## Si–Si scission by aqueous N(CH3)4⁺/OH⁻ in SiF3-SiH3 (Si cluster model), 3 further explicit waters, etchant at 1 mol/L, its parts already together, associative path
B3LYP-D4/C-PCM results
remark: this method missed its lab check
Gibbs free energy increase at 25 °C between the two points that define the ωB97M-V barrier: 92.3 kJ mol⁻¹

## the aqueous cleavage of the Ge-Ge bond of GeH(GeH3)2-GeH3 (a cluster model of germanium) by NH2O⁻, 3 further explicit waters, etchant at 1 mol/L, direct path with no adduct
B3LYP-D4/C-PCM results
remark: this method missed its lab check; ωB97M-V's barriers for Ge and SiGe are far above those from measured etch rates
Gibbs free energy increase at 25 °C between the two points that define the ωB97M-V barrier: 128.1 kJ mol⁻¹

## the aqueous cleavage of the Si-Si bond of SiH(OH)-SiH2 in the ring SiH(OH)(SiH2)5 (a cluster model of amorphous silicon) by OH⁻, 3 further explicit waters, etchant at 1 mol/L, associative path
B3LYP-D4/C-PCM results
remark: this method missed its lab check
Gibbs free energy increase at 25 °C between the two points that define the ωB97M-V barrier: 66.0 kJ mol⁻¹

## wet-etch step in which aqueous F⁻ breaks the Mo-N bond of MoO2(OH)-NHMoO2OH (a surface cluster model of surface-oxidized molybdenum nitride), 3 further explicit waters, etchant at 1 mol/L, a path on which the metal first binds the new group
B3LYP-D4/C-PCM results
remark: this method missed its lab check; the metal has fewer neighbors than in many solids, so may react far more easily than its film; the metal may hold too few waters; ωB97M-V's barriers on metals are below measured ones; forms with a further bridge, which can be much lower, were left out
Gibbs free energy increase at 25 °C between the two points that define the ωB97M-V barrier: 5.8 kJ mol⁻¹

## aqueous Si–N cleavage of the Si(NHSiH3)2F-NHSiH3 cluster model of SiN_x with water as the reactant and H2SO4 as the promoter, 3 further explicit waters, etchant at 1 mol/L, its parts already together, associative path
B3LYP-D4/C-PCM results
remark: this method missed its lab check; another of the molecules may react from a side branch more easily; ωB97M-V's Si-N barriers are far below those from measured etch rates
Gibbs free energy increase at 25 °C between the two points that define the ωB97M-V barrier: 25.4 kJ mol⁻¹

## the aqueous cleavage of the Si-Si bond of SiH(OH)2-SiH3 (a cluster model of silicon) by HF2⁻ with NH4⁺, 3 further explicit waters, etchant at 1 mol/L, its parts already together, associative path
B3LYP-D4/C-PCM results
remark: this method missed its lab check
Gibbs free energy increase at 25 °C between the two points that define the ωB97M-V barrier: 74.1 kJ mol⁻¹

## aqueous-phase Si–C bond cleavage by H2O in a Si(OH)3-CH3 cluster model of low-k organosilicate glass, 4 further explicit waters, in pure water, direct path with no adduct
B3LYP-D4/C-PCM results
remark: this method missed its lab check
Gibbs free energy increase at 25 °C between the two points that define the ωB97M-V barrier: 218.2 kJ mol⁻¹

## reaction Si(SiH3)(OH)2-SiH3 + F⁻ (Si-Si cleavage, aqueous, Si cluster model), 4 further explicit waters, etchant at 1 mol/L, associative path
B3LYP-D4/C-PCM results
remark: this method missed its lab check
Gibbs free energy increase at 25 °C between the two points that define the ωB97M-V barrier: 44.3 kJ mol⁻¹

## Si–O bond-breaking reaction of the HF2⁻ anion with the silylated oxide or low-κ film model cluster Si(CH2Cl)(CH3)2-OSiH3 in water, 3 further explicit waters, etchant at 1 mol/L, associative path
B3LYP-D4/C-PCM results
remark: this method missed its lab check
Gibbs free energy increase at 25 °C between the two points that define the ωB97M-V barrier: 87.9 kJ mol⁻¹

## cleavage of the Zr–O bond of Zr(OSiH3)2(OH)–OSiH3, a molecular model of zirconium silicate, by HF together with H3O⁺ in water, 3 further explicit waters, etchant at 1 mol/L, its parts already together, a path on which the metal first binds the new group
B3LYP-D4/C-PCM results
remark: this method missed its lab check; the metal has fewer neighbors than in many solids, so may react far more easily than its film; the metal may hold too few waters; ωB97M-V's barriers on metals are below measured ones; forms with a further bridge, which can be much lower, were left out
Gibbs free energy increase at 25 °C between the two points that define the ωB97M-V barrier: 55.7 kJ mol⁻¹

## OH⁻-mediated Sc–N bond scission in the ScN model cluster Sc(OH)F(H2O)-NHSc(OH)2(H2O) in water, 3 further explicit waters, etchant at 1 mol/L, hydrolysis
B3LYP-D4/C-PCM results
remark: this method missed its lab check; the metal has fewer neighbors than in many solids, so may react far more easily than its film; the metal may hold too few waters; ωB97M-V's barriers on metals are below measured ones; forms with a further bridge, which can be much lower, were left out
Gibbs free energy increase at 25 °C between the two points that define the ωB97M-V barrier: 52.2 kJ mol⁻¹

## cleavage of the Ge-H bond of GeH2(SiH3)-H (a cluster model of SiGe) by F⁻ with NH4⁺ in aqueous solution, 3 further explicit waters, etchant at 1 mol/L, its parts already together, direct path with no adduct
B3LYP-D4/C-PCM results
remark: this method missed its lab check; ωB97M-V's barriers for Ge and SiGe are far above those from measured etch rates
Gibbs free energy increase at 25 °C between the two points that define the ωB97M-V barrier: 146.9 kJ mol⁻¹

## aqueous Si(GeH3)2(OH)-GeH3 + HF + H3O⁺ reaction (Si–Ge cleavage, SiGe cluster model), 3 further explicit waters, etchant at 1 mol/L, its parts already together, associative path
B3LYP-D4/C-PCM results
remark: this method missed its lab check; ωB97M-V's barriers for Ge and SiGe are far above those from measured etch rates
Gibbs free energy increase at 25 °C between the two points that define the ωB97M-V barrier: 115.2 kJ mol⁻¹

## aqueous cleavage of the Si-Ge bond of Si(OH)-Ge at a corner of a ten-atom cage cut from silicon and capped with H, as on a (111) face, with Si elsewhere (a cluster model of SiGe) by F⁻, 3 further explicit waters, etchant at 1 mol/L, associative path
B3LYP-D4/C-PCM results
remark: this method missed its lab check; ωB97M-V's barriers for Ge and SiGe are far above those from measured etch rates
Gibbs free energy increase at 25 °C between the two points that define the ωB97M-V barrier: 64.1 kJ mol⁻¹

## the aqueous cleavage of the Ge-O bond of Ge(OH)2F-OSiH3 (a cluster model of SiGe's oxide) by H3PO4, 3 further explicit waters, etchant at 1 mol/L, associative path
B3LYP-D4/C-PCM results
remark: this method missed its lab check
Gibbs free energy increase at 25 °C between the two points that define the ωB97M-V barrier: 48.4 kJ mol⁻¹

## the aqueous cleavage of the Si-O bond of Si(CH3)2-O in the ring Si(CH3)2O(SiH2O) (a cluster model of a low-k organosilicate) by H3PO4, 3 further explicit waters, etchant at 1 mol/L, associative path
B3LYP-D4/C-PCM results
remark: this method missed its lab check
Gibbs free energy increase at 25 °C between the two points that define the ωB97M-V barrier: 43.5 kJ mol⁻¹

## the aqueous cleavage of the Si-C bond of SiF3-C2H5 (a cluster model of a low-k film, as made or after a plasma) by OH⁻, 3 further explicit waters, etchant at 1 mol/L, associative path
B3LYP-D4/C-PCM results
remark: this method missed its lab check
Gibbs free energy increase at 25 °C between the two points that define the ωB97M-V barrier: 156.7 kJ mol⁻¹

## HF2⁻-mediated Al–N bond scission in the AlN model cluster Al(OH)F(H2O)-NHAl(OH)2(H2O) in water, 3 further explicit waters, etchant at 1 mol/L, a path on which the metal first binds the new group
B3LYP-D4/C-PCM results
remark: this method missed its lab check; rough, as its top isn't a saddle; the metal has fewer neighbors than in many solids, so may react far more easily than its film; the metal may hold too few waters; ωB97M-V's barriers on metals are below measured ones; forms with a further bridge, which can be much lower, were left out
Gibbs free energy increase at 25 °C between the two points that define the ωB97M-V barrier: 39.6 kJ mol⁻¹

## H2O2/F⁻ oxidation of the Si-H bond in the SiGe cluster model SiH(GeH3)2-H, in water, 3 further explicit waters, etchant at 1 mol/L, its parts already together, multistep oxidation
B3LYP-D4/C-PCM results
remark: this method missed its lab check
Gibbs free energy increase at 25 °C between the two points that define the ωB97M-V barrier: 118.7 kJ mol⁻¹

## the aqueous cleavage of the Si-O bond of Si(CH2CH2CF3)(OH)2-OSiH3 (a cluster model of a low-k film or a silane's monolayer) by acid hydrolysis with H3O⁺, 3 further explicit waters, etchant at 1 mol/L, associative path
B3LYP-D4/C-PCM results
remark: this method missed its lab check; probably too high, as the hydronium must stay beside the bond
Gibbs free energy increase at 25 °C between the two points that define the ωB97M-V barrier: 107.4 kJ mol⁻¹

## attack of HBr on Sn(CH3)(OH)2-OSn(OH)2CH3 (a cluster representing a tin-oxo resist) that breaks the Sn–O bond in water, 3 further explicit waters, etchant at 1 mol/L, its parts already together, a path on which the metal first binds the new group
B3LYP-D4/C-PCM results
remark: this method missed its lab check; the metal has fewer neighbors than in many solids, so may react far more easily than its film; the metal may hold too few waters; ωB97M-V's barriers on metals are below measured ones; forms with a further bridge, which can be much lower, were left out
Gibbs free energy increase at 25 °C between the two points that define the ωB97M-V barrier: 28.2 kJ mol⁻¹